r²SCAN+D3(BJ) run on TiMo₂WSe₈ [P3m1], +3.6% uniaxial strain along [11-20] finished: density of states within about 0.4 eV of the Fermi level = 0.152 states/eV per atom, energy relative to the unstrained cell = 12.13 meV/atom, uniaxial stress, positive in tension = 5.010 GPa
DFT-r2SCAN run on PdWSi [Pnma] (remark: doubtful: it relaxed to a cell whose proportions differ from the given one's by over 8%) finished: density of states within about 0.4 eV of the Fermi level = 0.469 states/eV per atom
DFT-r2SCAN run on Ti5CrMn6 [Immm], on the lattice of V5CrMn6 finished: density of states within about 0.4 eV of the Fermi level = 0.813 states/eV per atom
HSE12s run on ordered Hf₂Fe₂CuRhAl₀.₅In₁.₅ [Fmm2], +0.5% biaxial strain in the (001) plane finished: density of states within about 0.4 eV of the Fermi level = 0.255 states/eV per atom, spin polarisation near the Fermi level = 10.81 %, largest spin moment on one atom = 2.909 μB
DFT-r2SCAN run on Ru₂Ba₄SO₇ [C2/m] finished: density of states within about 0.4 eV of the Fermi level = 0.536 states/eV per atom
optB88-vdW run on C12H8Br2AuN4 [P-1] (remark: doubtful: the average over energy may be far from the value at the Fermi level itself, and can even change the other way) finished: density of states within about 0.4 eV of the Fermi level = 0.105 states/eV per atom
DFT-PBEsol run on AgPd₄Mn [P-1], on the lattice of MnPd4Cu finished: density of states within about 0.4 eV of the Fermi level = 0.774 states/eV per atom, largest spin moment on one atom = 3.774 μB
DFT-r2SCAN run on AuPdTa₆ [P4/mmm] finished: density of states within about 0.4 eV of the Fermi level = 0.871 states/eV per atom